When In2GaN3 in #44 is calculated with PBE, the volume is 14.5 Å³/atom.

When GaAlN2 in #156 (+1% biaxial strain in the (0001) plane) is calculated with PBEsol, the volume is 11.1 Å³/atom.